DFT results

## hydroxylated monoclinic HfO2(-111), with 2.3 terminal OH, 2.3 bridging OH and 2.3 H2O per nm², surface Hf atom (bonded to 6 O, and to O of the adsorbate; 2.0 Å below the adsorbate-free surface's top heavy atom) beside intact adsorbed acetylacetone (enol), coverage 0.76 per nm²
r2SCAN ΔSCF on r2SCAN+rVV10 geometries results
remark: its lab check passed, but had no case like this; its calibration, in a metal, may not carry over; at best metastable, as a reacted form is lower; less sure for a transition metal in a compound
core-level Hf 4f7/2 binding energy (from the vacuum level of the adsorbate-free surface, calibrated to one measured line): 21.13 eV